DFT results

GaNa₄I₃Cl₂ (space group No. 8) / PET-MAD-S 1.6 (machine-learned potential) / mean atomic volume 29.5 Å³/atom
LiCuS (space group F-43m) / PET-OMat-S (machine-learned potential) / mean atomic volume 14.2 Å³/atom
In₅NP₄ (space group No. 82) / r²SCAN / lowest q = 0 optical phonon frequency ν_opt (minus sign if imaginary) 75.11 cm-1 / lattice thermal conductivity (κxx + κyy + κzz)/3 at 300 K 36.16 W m-1 K-1 / in-plane (⊥ c) lattice thermal conductivity at 300 K 36.45 W m-1 K-1 / κL along the c axis at 300 K 35.57 W m-1 K-1 / mean phonon thermal conductivity κph at 300 K, excluding phonon-isotope scattering 36.37 W m-1 K-1
Pb3GeO8 (space group R-3), on the lattice of Sn3GeO8 / HISS+SOC / theoretical bandgap 2.31 eV
GaIn₅As₃PSb₂ (space group No. 1), biaxially strained by +2.4% in the (010) plane / r²SCAN / mean atomic volume 29.7 Å³/atom
Sn₂Ba₄SeS₇ (space group No. 1) / HISS / mean atomic volume 30.6 Å³/atom
RuAgZn2 (space group P4/mmm), on the lattice of RuCuZn2 / vdW-DF3-opt1 (remark: doubtful) / average Fermi velocity 5.453 10⁵ m/s
Bi₂S₂Se (space group No. 71) / r²SCAN / ΔHf -0.37 eV per atom
SnSb₂S₂Te₂ (space group No. 160) / rVV10 / mean atomic volume 29.5 Å³/atom
SiO₂ (silicon dioxide) (space group No. 46) / r²SCAN+D3(BJ) / theoretical bandgap 6.48 eV [experiment: SiO2 (amorphous, fused silica): band gap = 9.0 eV (298 K)]
Y₈Si₅C (space group No. 82), biaxially strained by +1.2% in the (001) plane / r²SCAN (remark: without LO-TO splitting) / top zone-centre optical mode 350 cm-1
AlB₄N₅ (space group No. 160), biaxially strained by +1% in the (0001) plane / GGA-PBEsol / mean atomic volume 6.9 Å³/atom
Al₅As₂P₃ (space group No. 160) / r²SCAN / ΔHf -0.69 eV per atom
RbLiZrF6 (space group P312) / SCAN+rVV10 / theoretical bandgap 7.76 eV
SrAg2S2 (space group I41/amd), +2% uniaxial strain along [110] / r²SCAN (remark: without LO-TO splitting) / top zone-centre optical mode 340 cm-1
Ba₃PCl₃ (space group No. 221) / GLLB-SC / orientationally averaged effective hole mass (harmonic average) 0.462 m₀
MoZnCdMgO₆ (space group No. 146) / GGA-PBEsol / lowest q = 0 optical phonon frequency ν_opt (minus sign if imaginary) 67.22 cm-1 / average ε∞ 5.864 / isotropically averaged refractive index n(λ → ∞) 2.422 / linear birefringence (e-ray index minus o-ray index) -0.043
AuLaS₂ (space group No. 12) / HSE / theoretical minimum direct band gap 2.589 eV
Au₂MgSrSi₂ (space group No. 164) / PET-OMAD-S (machine-learned potential) / GH 39.95 GPa / E_Hill 101.9 GPa / C11 172.3 GPa / C12 59.79 GPa / C13 45.12 GPa / C33 84.31 GPa
BaKAs (space group No. 216) / r²SCAN / highest phonon frequency at q = 0 for the cell used in the calculation 138.5 cm-1
Zr2HfGa5 (space group I4mm) / GGA-PBEsol (remark: without LO-TO splitting) / top zone-centre optical mode 258 cm-1
Be₃Cd₂STe₄ (space group No. 160) / GGA-PBEsol / orientationally averaged effective hole mass (harmonic average) 0.367 m₀ / GH 26.29 GPa / E_Hill 67.95 GPa / C11 90.75 GPa / C12 33.21 GPa
PdTiZr (space group No. 107) / GGA-PBEsol / C13 132.1 GPa / C33 152.3 GPa / C44 72.80 GPa / isotropically averaged Drude plasma energy 4.071 eV / in-plane Drude plasma frequency 4.246 eV / Drude plasma energy ħω_p along the c axis 3.696 eV
Lu₂S₂Te (space group No. 71), using the Sc₂S₂Te cell parameters / r²SCAN / mean distance to the closest neighbouring atom 2.628 Å / mean bond length between the Lu site and its 6 nearest neighbours 2.699 Å
CaRb₂Cl₂I₂ (space group No. 139) / SevenNet-0 (machine-learned potential) / ΔHf -2.00 eV per atom
Ta₃VCN₃ (space group No. 156) / DFT-LDA / ΔHf -1.22 eV per atom
Ni₂SrSi (space group No. 166) / GGA-PBEsol / compression modulus 85 GPa
Zn₄CdSSe₄ (space group No. 119) / WC / theoretical minimum direct band gap 0.952 eV
KRbSeS (space group No. 156) / WC / orientationally averaged effective hole mass (harmonic average) 1.817 m₀
CdZnMg₂Te₄ (space group No. 6), biaxially strained by +1.2% in the (001) plane / r²SCAN / longest Cd–neighbour distance in the first coordination sphere 2.861 Å / ε⊥ (normal to the (001) plane) -1.106 %
rock salt zirconium monocarbide (space group No. 225), -2% [111] uniaxial strain / HSE / theoretical bandgap 0.00 eV
CsInTe2 (space group C2) / GGA-PBEsol / orientationally averaged effective hole mass (harmonic average) 0.406 m₀ / GH 3.85 GPa / E_Hill 10.19 GPa / Poisson's ratio (Hill) 0.323 / longitudinal wave velocity of the polycrystalline aggregate 1.865 km/s